First-principles data

Compound & Space group & measured & Theory & Result \\
\hline
monoclinic Pt2WO5 & Pm, #6 & - & DFT (r2SCAN) & D_calc 9.99 g cm⁻³; formation energy with respect to competing phases 96 meV per atom; cohesive energy per atom 5.50 eV atom⁻¹; total density of states (TDOS) at EF 0.22 per eV per atom \\
trigonal Mn4HTe2Br3 & P3m1, #156 & - & r2SCAN+rVV10 & D_calc 4.77 g cm⁻³; formation energy with respect to competing phases 148 meV per atom; cohesive energy per atom 3.20 eV atom⁻¹ \\
rhombohedral GeSb2Po2Te2 & R-3m, #166 & - & r2SCAN+rVV10 & D_calc 7.39 g cm⁻³; formation energy with respect to competing phases 5 meV per atom; cohesive energy per atom 2.86 eV atom⁻¹; total density of states (TDOS) at EF 0.00 per eV per atom \\
Ba4Mn2TaSbO11F & I41md & - & DFT (r2SCAN) & D_calc 6.99 g cm⁻³; formation energy with respect to competing phases 16 meV per atom; cohesive energy per atom 5.68 eV atom⁻¹ \\
Zn3Sb2P4 & P21/c & - & r2SCAN+rVV10 & D_calc 4.55 g cm⁻³; formation energy with respect to competing phases 29 meV per atom; cohesive energy per atom 2.96 eV atom⁻¹ \\
monoclinic ZrSe4 & P2_1/m, #11 & - & r2SCAN+rVV10 & D_calc 5.16 g cm⁻³; formation energy with respect to competing phases 40 meV per atom; cohesive energy per atom 4.31 eV atom⁻¹ \\
ScTaO3(SO4) & P1 & - & r2SCAN+rVV10 & D_calc 5.10 g cm⁻³; cohesive energy per atom 6.23 eV atom⁻¹ \\
NiAs-type cobalt monoantimonide & - & density = 8.72 g/cm³ (hexagonal) & DFT (r2SCAN) & D_calc 8.96 g cm⁻³; total density of states (TDOS) at EF 0.489 per eV per atom \\
SrV2O5 & Cccm & - & r2SCAN+U & D_calc 3.60 g cm⁻³; formation energy with respect to competing phases 81 meV per atom \\
wurtzite-derived BeCN2 & - & - & DFT (r2SCAN) & D_calc 3.32 g cm⁻³; formation energy with respect to competing phases 127 meV per atom; cohesive energy per atom 5.72 eV atom⁻¹ \\
hexagonal Mg4InPSe4 & P6_3mc, #186 & - & r2SCAN+rVV10 & D_calc 3.57 g cm⁻³; formation energy with respect to competing phases 39 meV per atom; cohesive energy per atom 3.64 eV atom⁻¹ \\
monoclinic vanadium pentoxide & C2/m, #12 & V2O5 (Pmmn): density = 3.357 g/cm³ & r2SCAN+U+rVV10 & D_calc 3.46 g cm⁻³ \\
cubic Mo3Fe & Pm-3n, #223 & - & DFT (r2SCAN) & D_calc 9.65 g cm⁻³; formation energy with respect to competing phases 87 meV per atom; cohesive energy per atom 5.30 eV atom⁻¹; total density of states (TDOS) at EF 0.55 per eV per atom \\
orthorhombic Li6Fe5CoAs6 & C222, #21 & - & DFT (r2SCAN) & D_calc 4.94 g cm⁻³; formation energy with respect to competing phases 14 meV per atom; cohesive energy per atom 3.52 eV atom⁻¹; total density of states (TDOS) at EF 0.17 per eV per atom \\
CrGe4 & I4/mmm & - & DFT (r2SCAN) & D_calc 6.34 g cm⁻³; formation energy with respect to competing phases 157 meV per atom; cohesive energy per atom 3.65 eV atom⁻¹; total density of states (TDOS) at EF 0.38 per eV per atom \\
alpha-aluminum arsenate & - & density = 3.36 g/cm³ (trigonal, 293 K, X-ray density) & r2SCAN+rVV10 & D_calc 3.45 g cm⁻³; formation energy with respect to competing phases 35 meV per atom; cohesive energy per atom 5.24 eV atom⁻¹ \\